{"compound": "rhombohedral AuGaSe2", "space_group": "R-3m", "method": "M06-SX", "theoretical band gap Eg [eV]": 1.01}